Simulation summary

- tetragonal ZnBeO2 in I-42d, temperature: 300: HSE06 HSE06 BTE lattice thermal conductivity κ_L in the best-conducting direction at room temperature 27.56 W m⁻¹ K⁻¹, direction-averaged LTC in the isotopically pure limit at room temperature (phonon BTE at the HSE06 level) 27.77 W m⁻¹ K⁻¹, τ_4ph⁻¹/τ_tot⁻¹ for heat-carrying phonons at room temperature (HSE06, Boltzmann equation) 3.6 %, Λ_50 at room temperature (phonon BTE, HSE06) 159.8 nm, lattice contribution to the a-axis thermal conductivity at room temperature (HSE06 + BTE) 27.56 W m⁻¹ K⁻¹, BTE-calculated LTC along the b axis at room temperature using HSE06 27.56 W m⁻¹ K⁻¹
- monoclinic KNaAu2O4 in C2/m, temperature: 300: HSE06 HSE06 BTE lattice thermal conductivity κ_L in the best-conducting direction at room temperature 23.70 W m⁻¹ K⁻¹, direction-averaged LTC in the isotopically pure limit at room temperature (phonon BTE at the HSE06 level) 9.19 W m⁻¹ K⁻¹, τ_4ph⁻¹/τ_tot⁻¹ for heat-carrying phonons at room temperature (HSE06, Boltzmann equation) 17.4 %, Λ_50 at room temperature (phonon BTE, HSE06) 22.2 nm, lattice contribution to the a-axis thermal conductivity at room temperature (HSE06 + BTE) 1.44 W m⁻¹ K⁻¹, BTE-calculated LTC along the b axis at room temperature using HSE06 23.70 W m⁻¹ K⁻¹